Ga₅AlP₄As₂ (Cm) by PBEsol => ΔE_f -0.4 eV atom⁻¹